{"compound": "PbTiO2Se", "space_group": "Pmm2", "method": "SevenNet-l3i5 (machine-learned potential)", "lowest zone-center optical phonon frequency (negative if imaginary) [cm^-1]": -87.69}
{"compound": "hexagonal Mg2PbPt", "space_group": "P6_3/mmc, #194", "method": "PET-OMat-S (machine-learned potential)", "lowest zone-center optical phonon frequency (negative if imaginary) [cm^-1]": 27.89}
{"compound": "orthorhombic F4K2OW", "space_group": "Cmcm, #63", "method": "CHGNet 0.3.0 (machine-learned potential)", "lowest zone-center optical phonon frequency (negative if imaginary) [cm^-1]": -56.99}
{"compound": "orthorhombic AlAsInSb", "space_group": "Pmm2, #25", "system": "under biaxial strain of +2.4% in the (001) plane", "method": "PET-MAD-S 1.6 (machine-learned potential)", "lowest zone-center optical phonon frequency (negative if imaginary) [cm^-1]": 62.42}
{"compound": "tetragonal AlGaP2", "space_group": "P-4m2, #115", "method": "DFT (PBEsol)", "lowest zone-center optical phonon frequency (negative if imaginary) [cm^-1]": 89.87, "relative permittivity ε_r (electronic contribution, averaged over directions)": 9.437, "mean long-wavelength refractive index": 3.072}
{"compound": "tungsten(IV) sulfide (WS2)", "system": "2D sheet, uniaxially strained by +3% along a shortest lattice vector", "method": "MACE-MPA-0 (machine-learned potential)", "lowest zone-center optical phonon frequency (negative if imaginary) [cm^-1]": 255.7}
{"compound": "monoclinic In6N5P", "space_group": "Cm, #8", "method": "GFN1-xTB (tight binding)", "lowest zone-center optical phonon frequency (negative if imaginary) [cm^-1]": 42.20}
{"compound": "rhombohedral InO4ScZn", "space_group": "R3m, #160", "system": "under biaxial strain of +1% in the (0001) plane", "method": "DFT (PBEsol)", "lowest zone-center optical phonon frequency (negative if imaginary) [cm^-1]": 79.04, "relative permittivity ε_r (electronic contribution, averaged over directions)": 4.693, "mean long-wavelength refractive index": 2.166}